Computed values

Compound  Symmetry  Case  Functional  Remark  Result
aqueous cleavage of the Sn-O bond of Sn(OH)3-OIn(OH)2(H2O) (a cluster model of an oxide of In, Ga, Zn or Sn, such as IGZO or ITO) by HF  -  extra explicit waters: 3, etchant: 1 M, path: new group binds to the metal first  ωB97M-V/C-PCM//B3LYP-D4  this method missed its lab check; the metal has fewer neighbors than in many solids, so may react far more easily than its film; the metal may hold too few waters; ωB97M-V's barriers on metals are below measured ones; forms with a further bridge, which can be much lower, were left out  Gibbs energy of activation at 25 °C taken as the largest increase from the reactants or any preceding minimum 57.6 kJ/mol; log10 of the per-bond transition state theory rate in s⁻¹ at 25 °C in 1 M etchant 2.7
Al substituting for Rh at the Σ5 (310)[001] symmetric tilt grain boundary in CsCl-type RhAl  -  one antisite atom per 0.84 nm²  RPBE  not checked against measurements  embrittling potency per antisite atom in the Rice-Wang model, in the sign convention negative = embrittler and positive = cohesion enhancer, for the most stable site on either fracture surface -1.56 eV
purple plague (AuAl2)  -  r2SCAN-relaxed structure  r2SCAN + Boltzmann transport with a constant mean free path  this method missed its lab check  ordinary low-field Hall coefficient RH at 295 K (negative for electrons) 1.96 ×10⁻¹⁰ m³/C
clean (0001) facet of Ru  -  reaction Hf(OtBu)4 → Hf(OtBu)3* + OtBu* (Hf(OtBu)4 = tetrakis(tert-butoxo)hafnium) at a full inhibitor layer of butanethiol (bound by BuSH → C4H9S* + ½ H2; 5.7 per nm²), less one molecule per cell,, 1.57 nm² surface unit cell, gas-phase pressure of 10 Pa  transition-state theory on optB88-vdW//r2SCAN+rVV10  not checked against measurements; from a constrained structure, not a true saddle; the final products' energy is unknown; the inhibitors move aside, over an unknown barrier; with estimated vibrations  log10 of the net turnover frequency in s⁻¹ at 150 °C, neglecting competing reactions -69.6; log10 of the net turnover frequency in s⁻¹ at 250 °C, neglecting competing reactions -57.3; log10 of the net turnover frequency in s⁻¹ at 350 °C, neglecting competing reactions -48.9
V_O + H near the interface of a-SiO2 on a-InGaZnO4 (model 2)  -  in the amorphous SiO2, 1.7 Å away from interface 1  hybrid DFT (HSE06)  one site in one model; includes a wider rearrangement of the stack; the passivant doesn't stay bonded at the defect; an unsure charge correction; not checked against measurements  E_bind (> 0 if bound) relative to interstitial H 5.0 Å into amorphous SiO2, EF at VBM (a-InGaZnO4) 1.54 eV
anatase titanium dioxide  I4_1/amd  Re substituting for Ti (ReTi), using elemental reference phases for the atomic chemical potentials  r2SCAN with HSE06 band edges  not checked against measurements  defect formation enthalpy with the Fermi energy at midgap 3.30 eV; equilibrium charge state for a mid-gap Fermi level 3 e
P21/c monoclinic phase of HfO2 with Zr dopants occupying 25% of cation sites  -  0 GPa, Hf24Zr8O64 quasirandom supercell, single configuration  DFT (LDA)  -  mean static relative permittivity at constant strain 18.0; lowest principal static dielectric constant at constant strain 14.6; intermediate principal static κ at fixed strain 18.6; highest principal component of the static clamped-strain permittivity 20.6
loss of one F atom from adsorbed RhF2 to the Rh(111) surface, leaving RhF* and F*  -  -  harmonic transition-state theory on optB88-vdW//rev-vdW-DF2  the same calculation in rev-vdW-DF2 missed its lab check on barriers; no saddle, as the path falls straight to the products  log10(kf/s⁻¹) at 200 °C 9.0; log10(kf/s⁻¹) at 300 °C 9.9; log10(kf/s⁻¹) at 400 °C 10.4; log10 of the reverse rate constant in s⁻¹ at 300 °C, per site at unit coverages 11.2
CrB-type AlZr  -  -  RPBE  not checked against measurements  resistivity–mean free path product for transport along a, constant-λ approximation 7.37 ×10⁻¹⁶ Ω m²; b-axis ρ₀λ figure of merit in the constant-mean-free-path approximation 22.5 ×10⁻¹⁶ Ω m²; product of bulk resistivity and electron mean free path for current along c, with constant mean free path 20.9 ×10⁻¹⁶ Ω m²; direction-averaged ρ₀λ product (constant mean free path approximation) 13.2 ×10⁻¹⁶ Ω m²
COOH adsorbed on Ni/Si-terminated NiSi(010) (axes b < a < c)  -  -  RPBE//rev-vdW-DF2  the same calculation in rev-vdW-DF2 missed its lab check  formation energy w.r.t. H2O(g) + CH4(g) + H2(g) 1.85 eV
O-site F dopant in a-Ga2O3  -  per-site values, averaged  HISS  a learned potential made the glass; not checked against measurements  (-1/+1) charge transition level below the CBM 0.37 eV
H-covered Si(110) surface, apart from the reacting sites  -  reaction SiH4(g) → SiH3* + H* (dissociative adsorption) at two bonded surface atoms (bare Ge and bare Ge), surface supercell of 1.25 nm²  transition-state theory on rev-vdW-DF2//r2SCAN+rVV10  r2SCAN+rVV10 missed its lab check on barriers  log10 r (r in s⁻¹ per free site), from the gas phase at 1 Torr and 400 °C -1.6; log10 r (r in s⁻¹ per free site), from the gas phase at 1 Torr and 600 °C -0.5; log10 r (r in s⁻¹ per free site), from the gas phase at 1 Torr and 800 °C 0.2; log10 r (r in s⁻¹ per free site), from the gas phase at 1 Torr and 1000 °C 0.7; log10 of the surface reaction rate constant in s⁻¹, starting from the adsorbed state, at 400 °C 5.8; log10 of the surface reaction rate constant in s⁻¹, starting from the adsorbed state, at 600 °C 7.1